When InIrO4 (space group P2/c) is calculated with DFT-r2SCAN, the ferromagnetic stabilization energy relative to the lowest competing magnetic order is -17.4 meV per magnetic atom.